1. perovskite-type Mn4C, (111)-plane biaxial strain: -3%: PBE (remark: doubtful) magnetic moment per atom 0.03 μB/atom
2. Mn3PO4F3 (space group R3): r2SCAN magnetic moment per atom 0.00 μB/atom
3. magnesium cobalt oxide MgCoO2 (space group P3m1): PBEsol (remark: not the ground state) magnetic moment per atom 0.74 μB/atom
4. RuRhCo2 intermetallic (space group Cm): TPSS magnetic moment per atom 0.83 μB/atom
5. NaLaRu2O6 (space group P4/mmm): LDA magnetic moment per atom 0.00 μB/atom
6. GeCr3MnO7 (space group P6_3): r2SCAN magnetic moment per atom 0.00 μB/atom
7. iron cobalt nickel boride FeCo2NiB2 (space group Fmm2): TPSS magnetic moment per atom 0.77 μB/atom
8. Hf3Co4Pb4 intermetallic (space group Immm): PBE magnetic moment per atom 0.00 μB/atom
9. Rb2NaNiF6 (space group Fm-3m): r2SCAN magnetic moment per atom 0.10 μB/atom
10. lithium copper vanadium oxide LiCuV2O6 (space group C2/c): r2SCAN magnetic moment per atom 0.00 μB/atom
11. Ru3IrCo3 intermetallic (space group P3m1), -3% [0001] uniaxial strain: PBE magnetic moment per atom 0.61 μB/atom
12. GdMnIn4 intermetallic (space group Cmcm): PBE+U magnetic moment per atom 0.69 μB/atom
13. Co2NiCu2 (space group P3m1), +1.5% uniaxial strain along [0001]: PBEsol (remark: doubtful) magnetic moment per atom 0.76 μB/atom
14. AgCo intermetallic (space group P-6m2): PBEsol magnetic moment per atom 0.85 μB/atom
15. NiCoIrAl3 intermetallic (space group P4mm): PBE magnetic moment per atom 0.10 μB/atom
16. scandium manganese aluminum arsenide ScMn2AlAs (space group I4mm), in the ferromagnetic phase: PBEsol magnetic moment per atom 0.80 μB/atom
17. zirconium iron silicide ZrFe6Si6 (space group Cmmm), +2.25% [1-100] uniaxial strain: r2SCAN magnetic moment per atom 0.00 μB/atom
18. Er2Si2O7 (space group C2/m): HSE06 magnetic moment per atom 0.55 μB/atom
19. CuBi2TiO6 (space group P4mm): LDA magnetic moment per atom 0.10 μB/atom
20. CoNiCu (space group Cm), -3% uniaxial strain along [010], other dimensions held: PBEsol magnetic moment per atom 0.70 μB/atom
21. ordered ReS1.5Te0.5 (space group P3m1): PBE magnetic moment per atom 0.08 μB/atom
22. magnesium manganese selenide MgMnSe2 (space group P-4m2), pressure: 0.5 GPa: r2SCANh magnetic moment per atom 0.00 μB/atom
23. Fe6AlSbN2 (space group Fm-3m): PBE magnetic moment per atom 1.08 μB/atom
24. vanadium hydride VH2 (space group Fm-3m), lattice parameters set to TiH2 values: WC magnetic moment per atom 0.00 μB/atom
25. manganese nickel nitride Mn3NiN (space group Pm-3m): r2SCAN magnetic moment per atom 2.12 μB/atom
26. TaCrN2 (space group P4/mmm), +4.5% biaxial strain in the (001) plane, other dimensions held: HSE06 magnetic moment per atom 0.74 μB/atom
27. CoBC (space group P-6m2): LDA magnetic moment per atom 0.49 μB/atom
28. manganese tin nitride Mn3SnN (space group R-3m), ε_biax = +2.4% in the (0001) plane, all other strains zero: PBE magnetic moment per atom 0.00 μB/atom [experiment: unstrained Mn3SnN (perovskite, Pm-3m): saturation moment per atom = 0.396 μB (ferromagnetic, per Mn atom)]
29. CoTiO2Br2, sheet, -2% uniaxial strain in its plane, at right angles to a shortest lattice vector: LDA magnetic moment per atom 0.50 μB/atom
30. manganese aluminum silicide Mn6AlSi (space group Pm-3): r2SCAN (remark: doubtful) magnetic moment per atom 1.10 μB/atom
31. Co4S5F3 (space group Imm2): PBE magnetic moment per atom 0.46 μB/atom
32. MnB2 (space group P6/mmm), +6.75% shear strain between [11-20] and [0001]: LDA (remark: not the ground state) magnetic moment per atom 0.59 μB/atom [experiment: unstrained MnB2 (AlB2 type, P6/mmm): saturation moment per atom = 0.0833 μB (bulk magnetic measurements)]